AlIn5P6 (Pmm2, No. 25), neutral Al antisite on the In site (Al_In) (site 3 of 3), 24-site supercell by PBE0 => calculated widest gap near the Fermi level 2.421 eV, calculated gap between filled and empty levels 2.421 eV
NiSn (P63/mmc), (11-20) surface, 13.7 Å film by r2SCAN+rVV10 => surface energy 1.6 J/m²
HfSiC2 (Pmc21, No. 26), (010) surface, 12.4 Å thick layer by GW (G0W0@r2SCAN) => calculated band gap 1.1 eV
avogadrite (KBF4) (Pnma), (001) surface, 10.5 Å film by PBEsol => calculated smallest direct gap 7.650 eV
Ca5As4P4 (C2/m, No. 12), (010) surface, 12.1 Å thick layer by HISS => calculated smallest direct gap 2.288 eV
Ni7Co2, (11-20) film, ~8 Å slab cut parallel to the {211} planes of the cubic parent structure by r²SCAN => density of states within about 0.2 eV of the Fermi level 0.934 states/eV per atom, spin polarisation near the Fermi level -73.96 %, largest spin moment on one atom 2.046 μB
ZnPtSr, (10-10) film, slab thickness of about 12 Å, surface indexed in the ordered cell by PBEsol => calculated band gap 0.0 eV
UB2O6, Zn substituting for B in a sheet, 1 in 6 by HISS (remark: doubtful) => ionization potential 9.6 eV
GaLiSi2O6 clinopyroxene (C2/c, No. 15), (001) surface, 5.0 Å thick layer by HSE06 => electron affinity 3.7 eV
VZrHfN3 (Imm2, No. 44), (010) surface, 6.7 Å thick layer by PBEsol => work function 2.6 eV
Hf2Mo2C3 (C2/m), (110) surface, 9.0 Å film by HSE12s => work function 2.8 eV
LaZnGa3 (P21/m), (001) surface, 5.7 Å film by HISS => calculated band gap 0.0 eV